DFT results

[r2SCAN meta-GGA] Sr23Hf4RuO32 (Cmmm): formation energy = -3.1 eV atom⁻¹
[r2SCAN meta-GGA] Ca3La2Ag3SbF18 (P3): formation energy = -3.4 eV atom⁻¹
[r2SCAN+rVV10] Hg4Se3S (Pmn21): formation energy = -0.2 eV atom⁻¹
[r2SCAN meta-GGA] Cu3VTe2Se2 (Cmm2): formation energy = -0.4 eV atom⁻¹
[r2SCAN meta-GGA] Nb7B4C4 (Immm): formation energy = -0.8 eV atom⁻¹
[r2SCAN meta-GGA] VPd6Cd (P4/mmm): formation energy = -0.3 eV atom⁻¹
[r2SCAN meta-GGA] D022-TiGa3 (I4/mmm): formation energy = -0.4 eV atom⁻¹
[r2SCANh] Mg8Hg7GeSi16As32 (I-4): formation energy = -0.2 eV atom⁻¹
[r2SCAN meta-GGA] TaMnIr2 (P4/mmm): formation energy = -0.6 eV atom⁻¹
[r2SCAN meta-GGA] Ca2GaGeN (P21/m): formation energy = -0.8 eV atom⁻¹
[r2SCAN meta-GGA] ZnTa2N4 (Fd-3m): formation energy = -1.0 eV atom⁻¹
[r2SCAN+U] Fe32O35 (P1): formation energy = -1.5 eV atom⁻¹
[r2SCAN+rVV10] Li3BiBr6 (C2): formation energy = -1.4 eV atom⁻¹
[GGA-PBEsol] Ti2GaC MAX phase (P63/mmc): formation energy = -0.8 eV atom⁻¹
[r2SCAN+U] clinopyroxene manganese metagermanate: formation energy = -2.0 eV atom⁻¹
[r2SCAN meta-GGA] Ag2BeSnTe4 (I-42m): formation energy = -0.2 eV atom⁻¹